Computed values

Formula & Space group & Functional & Result \\
\hline
Ti4BN2 & No. 63 & DFT-r2SCAN & λ⟨ω²⟩ (r2SCAN, with any SOC correction) 605 meV²; Allen-Dynes logarithmic average frequency ω_ln (r2SCAN, any SOC correction included) 35.3 meV; pair-breaking current density in the absence of defects 0.00 MA/cm² \\
La2SnAs & Cmcm & Eliashberg theory (on r2SCAN's linear response, with PBEsol's spin-orbit correction) & λ⟨ω²⟩ (r2SCAN, with any SOC correction) 64 meV²; Allen-Dynes logarithmic average frequency ω_ln (r2SCAN, any SOC correction included) 9.6 meV \\
intermetallic MoZn3 & No. 221 & DFT-r2SCAN & λ⟨ω²⟩ (r2SCAN, with any SOC correction) 63 meV²; Allen-Dynes logarithmic average frequency ω_ln (r2SCAN, any SOC correction included) 21.1 meV \\
intermetallic Sr3AgZn & No. 11 & DFT-r2SCAN & λ⟨ω²⟩ (r2SCAN, with any SOC correction) 28 meV²; ω_log 7.4 meV \\
Ac4N3 (actinium nitride) & No. 166 & Eliashberg theory (on r2SCAN's linear response, with PBEsol's spin-orbit correction) & λ⟨ω²⟩ (r2SCAN, with any SOC correction) 200 meV²; Allen-Dynes logarithmic average frequency ω_ln (r2SCAN, any SOC correction included) 14.9 meV \\
intermetallic CaYIn & No. 194 & DFT-r2SCAN & λ⟨ω²⟩ (r2SCAN, with any SOC correction) 13 meV²; Allen-Dynes logarithmic average frequency ω_ln (r2SCAN, any SOC correction included) 10.1 meV \\
Sc6SiSe5 & No. 12 & DFT-r2SCAN & λ⟨ω²⟩ (r2SCAN, with any SOC correction) 151 meV²; Allen-Dynes logarithmic average frequency ω_ln (r2SCAN, any SOC correction included) 19.3 meV \\
La3Ta2N6 & I4/mmm & Eliashberg theory (on r2SCAN's linear response, with PBEsol's spin-orbit correction) & λ⟨ω²⟩ (r2SCAN, with any SOC correction) 563 meV²; Allen-Dynes logarithmic average frequency ω_ln (r2SCAN, any SOC correction included) 24.9 meV \\
intermetallic Ca2Pd3 & No. 71 & DFT-r2SCAN & λ⟨ω²⟩ (r2SCAN, with any SOC correction) 31 meV²; Allen-Dynes logarithmic average frequency ω_ln (r2SCAN, any SOC correction included) 11.5 meV \\
Hf3SiC & No. 63 & Eliashberg theory (on r2SCAN's linear response, with PBEsol's spin-orbit correction) & λ⟨ω²⟩ (r2SCAN, with any SOC correction) 376 meV²; ω_log 20.2 meV \\
intermetallic LiCa3Ni & No. 11 & DFT-r2SCAN & λ⟨ω²⟩ (r2SCAN, with any SOC correction) 62 meV²; ω_log 13.7 meV \\
PtIrTe3 & R-3m & Eliashberg theory (on r2SCAN's linear response, with PBEsol's spin-orbit correction) & λ⟨ω²⟩ (r2SCAN, with any SOC correction) 97 meV²; Allen-Dynes logarithmic average frequency ω_ln (r2SCAN, any SOC correction included) 10.0 meV \\